Computed values

Compound  Symmetry  System  Functional  Result
Sn4CdS3Se2  I4mm  -  HSE06  volume per atom 26 Å³/atom
Zn₃S₂Te  I-4m2, No. 119  +3.6% biaxial strain in (001), no Poisson relaxation  PET-OMat-S (machine-learned potential)  strain energy 22.14 meV atom⁻¹; half-trace of the in-plane stress tensor (compression negative) 3.958 GPa